Computed values

With r2SCAN meta-GGA, we obtain for Ca2IrGe2 [P4/mbm] an Ir 5d orbital occupancy per atom of 8.3, a normalized first moment of the occupied Ir 5d projected density of states about E$_F$ of -2.23 eV, a Ge 4s orbital occupancy per atom of 1.5, a normalized first moment of the occupied Ge 4s projected density of states about E$_F$ of -8.55 eV, a Ge 4p orbital occupancy per atom of 3.4 and a normalized first moment of the occupied Ge 4p projected density of states about E$_F$ of -2.54 eV. With r2SCAN meta-GGA, we obtain for Sc4PtAg2In [R-3m] an In 5s orbital occupancy per atom of 1.3, a normalized first moment of the occupied In 5s projected density of states about E$_F$ of -6.05 eV, an In 5p orbital occupancy per atom of 3.0 and a normalized first moment of the occupied In 5p projected density of states about E$_F$ of -2.31 eV. Calculations on LiInSiO4 [Pnma] with r2SCAN meta-GGA yield an In 5s orbital occupancy per atom of 0.5, a mean energy of the filled indium 5s states measured from the valence band edge of -5.13 eV, an In 5p orbital occupancy per atom of 0.7, a mean energy of the filled indium 5p states measured from the valence band edge of -3.41 eV, a Si 3p orbital occupancy per atom of 0.9 and a mean energy of the filled silicon 3p states measured from the valence band edge of -3.65 eV. With r2SCAN meta-GGA, we obtain for Sr$_2$Mg$_3$In$_2$ [C2/m] an In 5s orbital occupancy per atom of 1.7, a normalized first moment of the occupied In 5s projected density of states about E$_F$ of -5.43 eV, an In 5p orbital occupancy per atom of 3.5 and a normalized first moment of the occupied In 5p projected density of states about E$_F$ of -1.67 eV. Calculations on C$_5$H$_5$NIBr [P$\bar{1}$] with r2SCAN+rVV10 yield an I 5p orbital occupancy per atom of 5.7, a mean energy of the filled iodine 5p states measured from the valence band edge of -0.34 eV, a Br 4p orbital occupancy per atom of 5.0 and a mean energy of the filled bromine 4p states measured from the valence band edge of -3.01 eV. Calculations on Ba$_3$TeS$_2$ [P$\bar{3}$m1] with r2SCAN+rVV10 yield a Ba 5p orbital occupancy per atom of 6.0, a mean energy of the filled barium 5p states measured from the valence band edge of -12.37 eV, a Te 5s orbital occupancy per atom of 1.8, a mean energy of the filled tellurium 5s states measured from the valence band edge of -9.13 eV, a Te 5p orbital occupancy per atom of 5.4 and a mean energy of the filled tellurium 5p states measured from the valence band edge of -0.84 eV. With r2SCAN meta-GGA, we obtain for PdAu$_2$O$_4$ [P4/ncc] a Pd 4d orbital occupancy per atom of 8.4, a normalized first moment of the occupied Pd 4d projected density of states about E$_F$ of -3.18 eV, an Au 5d orbital occupancy per atom of 8.8, a normalized first moment of the occupied Au 5d projected density of states about E$_F$ of -4.75 eV, an O 2p orbital occupancy per atom of 4.9 and a normalized first moment of the occupied O 2p projected density of states about E$_F$ of -4.58 eV. Calculations on InSnF$_3$ [Cmc2$_1$] with r2SCAN+rVV10 yield an In 5s orbital occupancy per atom of 1.6, a mean energy of the filled indium 5s states measured from the valence band edge of -1.74 eV, an In 5p orbital occupancy per atom of 0.7, a mean energy of the filled indium 5p states measured from the valence band edge of -3.14 eV, a Sn 5s orbital occupancy per atom of 1.7 and a mean energy of the filled tin 5s states measured from the valence band edge of -4.21 eV.